Simulation summary

Crystal  Symmetry  Theory  Free-carrier plasma energy without interband screening [eV]  Lowest of the three principal unscreened plasma energies [eV]  Lowest plasmon energy ħω_pl [eV]  Photon-energy span of the clear window above the plasmon [eV]  Solar absorptance αs (opaque) [%]  Luminous transmittance of a 10 nm thick film [%]
Sc6C2PS3  C2/m  DFT-r2SCAN  3.21  2.94  1.06  0.61  64  38